DFT results

Crystal, Case, Functional, Wiberg index of the scissile In–Sb bond to the leaving group, IAO partial charge of the central In [e], Intrinsic atomic orbital (IAO) charge of the departing antimony [e], Wiberg bond index of the newly formed In–Br bond
"first intermediate (IM1) of the aqueous In(OH)2(H2O)-SbH2 + HBr reaction (In–Sb cleavage, InSb cluster model)", "3 further explicit waters, etchant at 1 mol/L, its parts already together, a path on which the metal first binds the new group; at this point: with the bond whole and a new group other than water on the metal", ωB97M-V/SMD//B3LYP-D4, 0.99, 1.03, 0.15, 0.72